Calculated properties

Crystal  Case  Functional  Remark  Result
amorphous Al2O3 with 7.2 OH groups/nm²  C atom (in C3H7Cl2Si; bonded to 2 H, C and Si) of reacted Si(nPr)Cl3 (split into C3H7Cl2Si (on O) and Cl (with no bond to the surface)), adsorption density 0.90 nm⁻²  r²SCAN+rVV10  one small patch, and a learned potential made the glass; the surface is metastable, as it has a lower form; other products may be lower  interatomic distance between bonded C and H atoms 1.10 angstrom; carbon–carbon bond length 1.54 angstrom; interatomic distance between bonded C and Si atoms 1.84 angstrom; height h above the top non-H atom of the adsorbate-free slab 2.4 angstrom
Si(100)-(2×1), with one H on each dimer atom  C atom (in C3H6O2; bonded to 2 H and 2 C) of reacted EtCOOH (inserted into a surface Si-Si bond), coverage 0.85 per nm²  r²SCAN+rVV10  other products may be lower  interatomic distance between bonded C and H atoms 1.09 angstrom; carbon–carbon bond length 1.53 angstrom; height h above the top non-H atom of the adsorbate-free slab 2.8 angstrom